DFT results

| formula | space group | system | functional | result |
|---|---|---|---|---|
| Be3NF3 | Pm-3m, No. 221 | - | PBE | E_f -2.01 eV atom⁻¹ |
| TiSiO4 | P2, No. 3 | [001] axis strained by +3%, remaining dimensions unchanged | PBEsol | strain-induced change in total energy 2.239 meV atom⁻¹; uniaxial stress σ (positive in tension) 1.591 GPa |